| Compound | Space group | Method | Remark | Lowest optical phonon at the zone centre (negative if imaginary) [cm⁻¹] |
|---|---|---|---|---|
| LaYFe2CGe2 | Cm | r2SCAN meta-GGA | - | 109.0 |
| AuCu$_2$Zn | Pmmm | PET-OMat-S (machine-learned potential) | - | 84.36 |
| LaNi$_2$Ga | R-3m | DFT (PBEsol) | - | 83.42 |
| RhGa$_4$ | P-42$_1$c | PET-OMat-S (machine-learned potential) | - | 28.96 |
| Ir$_5$Co | P-62m | MACE-MPA-0 (machine-learned potential) | not the ground state | 107.2 |
| In4AlSb5 | I-4m2 | DFT (PBEsol) | - | 34.01 |
| LaScPd$_2$Ga$_2$ | P-3m1 | DFT (PBEsol) | - | 76.40 |
| SrLaCu2As2 | P-3m1 | PET-MAD-S 1.6 (machine-learned potential) | - | 82.25 |
| SrMgAu5 | I-4m2 | PET-OMAD-S (machine-learned potential) | - | 51.74 |
| Mg4CuGa | C2/c | DFT (PBEsol) | - | 68.05 |
| W$_5$Ag | Cmmm | EAM (force field) | - | 114.6 |
| SrLaAsS | R3m | MACE-MPA-0+D3(BJ) (machine-learned potential) | - | 98.66 |
| ordered Ba$_{0.5}$Ca$_{0.5}$PtGa | P-3m1 | SevenNet-l3i5 (machine-learned potential) | - | 46.26 |
| Sr$_3$SiCl$_2$ | Immm | PET-MAD-S 1.6 (machine-learned potential) | - | 49.98 |
| SrPtCuAl5 | Imm2 | DFT (PBEsol) | - | 87.61 |
| FeIr$_2$ | C2/m | MACE-MPA-0 (machine-learned potential) | not the ground state | 95.43 |
| CoNi$_5$ | Cmmm | EAM (force field) | - | 165.8 |
| InAl2P2As | I-4m2 | DFT (PBEsol) | - | 77.47 |
| Ta4Mo3 | C2/m | SevenNet-l3i5 (machine-learned potential) | - | 76.65 |
| Pd$_7$CuAs$_2$ | I4/mmm | DFT (PBEsol) | - | 70.49 |
| Fe$_2$Pd$_5$ | C2/c | PET-OMat-S (machine-learned potential) | - | 76.62 |
| BiGaO$_3$ | Pmc2$_1$ | DFT (PBEsol) | - | 44.20 |
| Ti$_4$CuGaN$_2$ | P-6m2 | DFT (PBEsol) | - | 76.28 |
| Mg3RhPt2In3 | P-62m | DFT (PBEsol) | - | 63.68 |